Computed values

Ca2PtGa3 (P6_3/mmc) by r2SCAN → average Bader volume per Ca atom 13.7 Å^3, average Bader volume per Pt atom 27.0 Å^3, average Bader volume per Ga atom 20.2 Å^3